First-principles data

r2SCAN+rVV10 gives monoclinic Rb2 Se4 Sn1 U1 [P2/m] a hole mass along the b-axis of 0.65 m_0.
r2SCAN+rVV10 predicts that Li2SnGeBr6 [R3] has an in-plane (ab) hole effective mass of 1.1 m_0 and a m_h* (∥ c) of 1.8 m_0.
r2SCAN+rVV10 predicts that monoclinic Cd1 Cl4 Cs1 Na1 [P21/m] has a hole mass along the b-axis of 0.65 m_0 and a m_h* along [101] of 21 m_0.
DFT-r2SCAN predicts that monoclinic As2 K1 O8 Ta1 [C2/m] has a hole effective mass along a direction 19° from [10−1] of 3.5 m_0, a hole mass along the b-axis of 4.7 m_0 and a hole effective mass along a direction 15° from [101] of 15 m_0.